Simulation summary

ideal β-cristobalite germania (Fd-3m, No. 227) was studied in r²SCAN, where its electron effective mass equals 0.34 m_e.
Within PBEsol, Cs2Sn2IBr4Cl (P4/mmm, No. 123) (1:1 superlattice) (remark: doubtful: the gap is so narrow that the bands may be inverted) is found to have an electron effective mass of 0.07 m_e.